Computed values

Compound; Space group; Method; Remark; Mixing enthalpy with respect to I4/mmm Ti₃Te₂ and I4/mmm Ti₃Se₂ [meV per atom]
Ti6TeSe3; Amm2; DFT (LDA); doubtful: it includes the strain energy of another functional's geometry; 5.976